Simulation summary

1. aluminum antimonide (space group #216), Na dopant on an Al site, chemical potentials referenced to the elemental phases: HSE (remark: not checked against measurements) defect formation energy at mid-gap 1.63 eV, defect charge state q (EF at midgap) -2 e, E_f(q = 0, EF = E_VBM) 2.32 eV, E_f(q = -1, EF = E_VBM) 2.67 eV, E_f(q = -2, EF = E_VBM) 3.39 eV
2. B4 zinc oxide, O-site vacancy paired with a Cu dopant on a Zn site, lowest-energy configuration for each charge state: HSEsol (remark: not checked against measurements) E(-/+) - E_VBM 1.88 eV, rate of change with pressure of ET − EV for the (+1/-1) level -68 meV/GPa, pressure dependence of the (+1/-1) level depth below EC, d(EC − ET)/dP 83 meV/GPa
3. monoclinic HfO2(001) hydroxylated to 7.6 bridged OH groups/nm², C atom (in C6H16HfN2; bonded to 3 H and N; one of 2 alike) of the adsorbed product of the step O-H* + O-Hf(NEtMe)3* → (O)2Hf(NEtMe)2* + HNEtMe (earlier: Hf(NEtMe)4 binds at O-H and loses NEtMe as HNEtMe), at a coverage of 0.95/nm²: PBEsol ΔSCF on r2SCAN+rVV10 geometries (remark: its lab check passed, but had no case like this; the product may have lower forms) BE(C 1s) relative to E_vac of the surface prior to adsorption (single-line experimental calibration) 290.36 eV
4. proton dissociation step [Pb(NH2OH)(H2O)5]^2+ <=> [Pb(NH2OH)(OH)(H2O)4]^+ + H^+ in water, ligand, in any protonation state: hydroxylamine: ωB97M-V/C-PCM//B3LYP-D4 with no outer waters and a literature proton hydration energy (remark: the same calculation in ωB97M-V/SMD missed its lab check) pK_a at 25 °C 2.4
5. gas-phase reaction P(NEtMe)3 → P(NHMe)(NEtMe)2 + C2H4: PBE0-D3(BJ) transition-state imaginary wavenumber (magnitude) 603 1/cm, length of the C-H bond being cleaved at the first-order saddle point 1.802 Å, length of the N-C bond being cleaved at the first-order saddle point 1.559 Å, length of the incipient N-H bond at the first-order saddle point 1.109 Å
6. InGaZnO4 with an amorphous structure, O atom (bonded to 2 Ga and 1 Zn; 2.80 Å from the defect) at an O vacancy holding one H (charge -1; as H on metal; the missing O was bonded to 1 Ga and 2 Zn; nearest metals Ga at 1.8 Å, Zn at 2.1 Å, In at 2.5 Å, Zn at 3.0 Å and Zn at 3.4 Å): LAK on r2SCAN geometries (remark: such values missed their lab check; a learned potential made the glass; metals trap two of the electrons, and in HSE06 such forms are almost never as stable as charge +1; includes a lasting rearrangement of the glass; the sign means little, as η is near 1) C_Q (e²qQ/h) of ¹⁷O 3.30 MHz
7. Si(100)-2×1:H, with a single H on every dimer atom, reaction butanal → C4H8O(H)* (in which the surface's Si-H bond parts, with what it took from the surface in brackets), surface cell area 1.18 nm²: ωB97M-V//r2SCAN+rVV10 (remark: r2SCAN+rVV10 missed its lab check on barriers) energy barrier with respect to the adsorbed state 1.36 eV, apparent barrier (transition state vs. separated reactants) 0.92 eV
8. bare NiSi(010), in the setting Pnma, whose b is the shortest axis, S atom (bonded to H and C, and to Ni of the surface) of intact adsorbed MeSH, coverage 0.89 per nm²: PBEsol ΔSCF on r2SCAN+rVV10 geometries (remark: its lab check passed, but had no case like this; the thin slab distorts; the surface is metastable, as it has a lower form; at best metastable, as a reacted form is lower) binding energy of the S 2p3/2 photoemission line (zero at the Fermi level, calibrated using one measured line) 163.86 eV
9. superlattice of alternating rutile TiO2 and GeO2 layers in the (100) orientation, layers alternately 5 and 1 cation planes thick, stress-free, space group P2/m, axes in the ideal rutile setting, mechanically clamped single-domain response at 0 K: GGA-PBEsol (remark: the same calculation in r2SCAN+rVV10 missed its lab check; undoped rutile TiO2 comes out much too soft) lowest eigenvalue of ε(0) 71.0, second-largest principal static dielectric constant 119, max. principal static k-value 570
10. ZrO2 (polar orthorhombic Pca2₁) doped with La on 6.25% of the cation sublattice and charge-balanced by vacancies on 1.56% of O sites, (111) film, -2% epitaxial strain, one Zr30La2O63 SQS supercell: HSE06 on r2SCAN+rVV10 geometries (remark: not checked against measurements) calculated band-gap energy (counting any defect levels) 5.1 eV
11. titanium disilicide (space group #63), Si-rich by 0.2 at.%: PBEsol + transition-state theory with r2SCAN vibrations (remark: the same calculation in r2SCAN missed its lab check on diffusion in compounds; leaves out a mechanism that could be faster; a lower path may exist) local Arrhenius slope −kB ∂ln D/∂(1/T) at 300 °C for net-transport, non-tracer D of Si along c 1.85 eV, log₁₀(Dc / cm² s⁻¹) for net Si transport at 100 °C (non-tracer) -26.3, log₁₀(Dc / cm² s⁻¹) for net Si transport at 300 °C (non-tracer) -17.5, log₁₀(Dc / cm² s⁻¹) for net Si transport at 400 °C (non-tracer) -15.1
12. hydrolysis of the Si–C bond in Si(OH)3-CH2SiH3 (a cluster model of SiC or SiCO) by water in aqueous solution, pure water, 3 explicit water molecules added, via the associative pathway: ωB97M-V/SMD//B3LYP-D4 (remark: this method missed its lab check) effective activation Gibbs energy at 25 °C (maximum rise above the lowest preceding minimum, reactants included) 183.2 kJ mol⁻¹, log10 of the pseudo-first-order Eyring rate constant per bond in s⁻¹ at 25 °C in pure water -19.3
13. Be and Ge co-doped wurtzite AlN (12.5% and 12.5% of cation sites, respectively), single-domain, fully relaxed Al36Be6Ge6N48 supercell, one special quasi-random structure: r2SCAN+rVV10 (remark: not checked against measurements) stress-form piezoelectric constant (e33) 1.27 C/m², stress-form piezoelectric constant (e31) -0.50 C/m², stress-form piezoelectric constant (e15) -0.27 C/m², e31,f piezoelectric coefficient of a substrate-clamped film -0.84 C/m²
14. CrO2F⁻ formation by electron attachment to gas-phase CrO2F2 with loss of a neutral fluorine atom: CCSD(T)//ωB97X-D3(BJ) (remark: not checked against measurements; some of this molecule's thresholds have a large triples correction) thermochemical threshold at 0 K 1.62 eV
15. amorphous oxide with a metal composition of In:Ga:Zn = 10:1:1, O atom (bonded to 3 In; 3.24 Å from the defect) at interstitial H (charge +1; as a hydroxyl; nearest metals In at 2.6 Å, In at 2.7 Å, In at 2.8 Å, Ga at 3.0 Å and In at 3.2 Å): HSE06 on r2SCAN geometries (remark: such values missed their lab check; a learned potential made the glass) C_Q (e²qQ/h) of ¹⁷O 6.56 MHz
16. dissociation of adsorbed AlH2I into AlHI* and H* on Al-terminated Al3Ta(110): optB88-vdW//rev-vdW-DF2 (remark: the same calculation in rev-vdW-DF2 missed its lab check; the top lies below the separated reactants or products) forward activation barrier from the adsorbed reactant 0.56 eV, ETS relative to the gas-phase reactant -1.66 eV